Calculated properties

We ran vdW-DF3-opt2 on tetragonal Rb2SeF4Br2 in I4/mmm, No. 139 (remark: without LO-TO splitting) and found that its ω_max(Γ) is 478 1/cm. When CsNaMg2AsP in Imm2 is calculated with r2SCAN meta-GGA, the theoretical E_gap is 1.39 eV. We ran r²SCAN+rVV10 on hexagonal CaAuB in P-6m2, No. 187 and found that its volume per atom is 18.0 A^3/atom. When tetragonal Nb7Mo in P4/mmm, No. 123 is calculated with PET-OMat-S (machine-learned potential), the volume per atom is 17.9 A^3/atom. We ran DFT (PBEsol) on tetragonal Al5As2Sb3 in I-4m2, No. 119 (remark: doubtful) and found that its εs is 12.9. We ran DFT (PBEsol) on monoclinic AlGaSe3 in Cc, No. 9 and found that its ΔEf is -0.67 eV/atom. When tetragonal PbSe2 in I4/mcm, No. 140 ((001) biaxial strain, ε = +0.75%) is calculated with r2SCAN meta-GGA, the theoretical E_gap is 0.00 eV. When monoclinic CaBiBO4 in C2/m, No. 12 is calculated with DFT-LDA, the hole eff. mass (directional harmonic avg.) is 1.147 m_e.